DFT results

Within r²SCAN + T-matrix, Ru replacing C in 4H-carborundum (4H phase, carbon k position, uncharged) (remark: not checked against measurements) is found to have a resonance frequency for phonon scattering of 2.5 THz. Fe replacing Al in sapphire (aluminum(III) oxide) (charge state 0, 5 unpaired spins) was studied in HSE06 (partly with r²SCAN force constants) + T-matrix (remark: not checked against measurements; leaves out scattering by the defect's spin or reorientation), where its resonance frequency for phonon scattering equals 6.1 THz.